Simulation summary

When monoclinic Ca1 Ge1 O8 P2 (space group C2/m, No. 12) is calculated with B1WC, the calculated band-gap energy is 6.02 eV. When orthorhombic Al3 As3 Ga1 P1 (space group Pmm2, No. 25) is calculated with r2SCAN meta-GGA, the calculated band-gap energy is 1.71 eV.